DFT results

Calculations on zirconium antimonide (Zr$_{5}$Sb) (#65) with r²SCAN yield a Bader partial charge averaged over Zr sites of 0.33 e and a Bader partial charge averaged over Sb sites of -1.66 e.

Calculations on Y$_{2}$NiAu$_{3}$ intermetallic (#25) with r²SCAN yield a Bader partial charge averaged over Y sites of 1.81 e, a Bader partial charge averaged over Ni sites of -0.49 e and a Bader partial charge averaged over Au sites of -1.05 e.

Calculations on SrFe2F6 (C2/m) with r2SCAN+U yield a Bader partial charge averaged over Sr sites of 1.75 e, a Bader partial charge averaged over Fe sites of 1.59 e and a Bader partial charge averaged over F sites of -0.82 e.

With r2SCAN+U, we obtain for CoPO4 (Cmcm) a Bader partial charge averaged over Co sites of 1.84 e, a Bader partial charge averaged over P sites of 3.89 e and a Bader partial charge averaged over O sites of -1.43 e.